Calculated properties

orthorhombic Ca3GeO (Imma), Sb_Ge, 1 in 6 by PET-OMat-S (machine-learned potential) → energy of substitution -0.7 eV
monoclinic ScAlN2 (C2/m), Ge_Al (site 2 of 2), 1 in 6 by PBEsol (remark: doubtful: it includes the strain energy of another functional's geometry) → energy of substitution 3.7 eV
G-phase MnAl12, Ni_Al, 1 in 24 by r²SCAN → energy of substitution -0.3 eV
trigonal Al2Cu (P-3m1), Mn_Cu, 1 in 9 by PBEsol → energy of substitution 0.4 eV
YF3 (yttrium fluoride) (Pm-3m), manganese substituting for yttrium, 1 of 8 replaced by r²SCAN (remark: doubtful) → energy of substitution 7.4 eV
cubic MoZn7 (Fm-3m), Al_Zn (next to 12 Zn), 1 in 28 by PET-OMat-S (machine-learned potential) → energy of substitution 0.2 eV
zincblende indium monoarsenide (F-43m), Zn_In, 1 in 16 by LDA (remark: doubtful: it includes the strain energy of another functional's geometry) → energy of substitution 0.4 eV
tetragonal Ag6InSn (P4/mmm), As_Sn, under +3% of biaxial strain in the (001) plane, 1 in 4 by PBEsol (remark: doubtful: it includes the strain energy of another functional's geometry) → energy of substitution 0.3 eV
tetragonal TiMoAl6 (P4/mmm), Sc_Ti, under -1.2% of biaxial strain in the (001) plane, 1 in 4 by PBEsol → energy of substitution 0.4 eV
Sb2S3 (R-3m), Cl substituting for S (3-fold site), 1 in 21 by LDA → energy of substitution -0.2 eV
gallium monosulfide, Sn_Ga in a sheet, 1 in 18 by LDA (remark: doubtful: it includes the strain energy of another functional's geometry) → energy of substitution 2.2 eV
cubic Al3GaN4 (Pm-3m), Mg_Ga, 1 in 4 by PET-OMat-S+D3(BJ) (machine-learned potential) → energy of substitution -0.9 eV